Computed values

formula, space group, functional, ε∞
TlPb2O2Cl3, C2/m, r2SCAN, 4.80